Within r²SCAN+rVV10, Sb2TeSe2 [R-3m] is found to have a bulk modulus B of 34 GPa.
Ni2VTe2Se [P2_1/m] was studied in r²SCAN+rVV10, where its bulk modulus B equals 32 GPa.
C7H9NO4S [P-1] was studied in r²SCAN+rVV10, where its bulk modulus B equals 20 GPa.
Within r²SCAN+rVV10, LaMgBi2 [P4/nmm] is found to have a bulk modulus B of 50 GPa.
Within r2SCAN, Y3Si5ON9 [Pbcm] is found to have a bulk modulus B of 185 GPa.
Sc2MgZr3 [Cmcm] was studied in r2SCAN, where its bulk modulus B equals 68 GPa.
Sc4N3 [R-3m] was studied in r2SCAN, where its bulk modulus B equals 144 GPa.
Ba2Cu2AlF11 [P32] was studied in r2SCAN, where its bulk modulus B equals 62 GPa.
Within r²SCAN+rVV10, SbS2 [P21] is found to have a bulk modulus B of 20 GPa.
Within r2SCAN, Ca2GeS4 [Ama2] is found to have a bulk modulus B of 40 GPa.
Within r2SCAN, MgHfPtZn [F-43m] is found to have a bulk modulus B of 134 GPa.
V7Ru [Im-3m] was studied in r2SCAN, where its bulk modulus B equals 214 GPa.